Computed values

Formula  Symmetry  Case  Functional  Density of states N(E) averaged over approximately E$_F$ ± 0.4 eV [states/eV per atom]
HfZr2MoC4  P-1  Ge substituting for C (next to 2 Hf, 1 Mo and 3 Zr), 1 in 16  r²SCAN+SOC  0.328